First-principles data

When molybdenum oxide (MoO₃) (space group P6̄2m) is calculated with DFT (r2SCAN), the calculated density is 3.89 g cm⁻³, the energy above the convex hull of competing phases is 25 meV atom⁻¹ and the cohesion energy is 5.58 eV per atom. Measurements on MoO3 (orthorhombic, Pnma) find a density of 4.692 g/cm³. Measurements on MoO3 (rhombic, Pnma) find a cohesive energy of 5.5367 eV per atom (0 K).
We ran hybrid DFT (HSE06) on strontium aluminum oxide (Sr₂Al₂O₅) (space group Ima2) and found that its theoretical lowest direct bandgap is 4.57 eV and its theoretical Eg (with SOC) is 4.57 eV.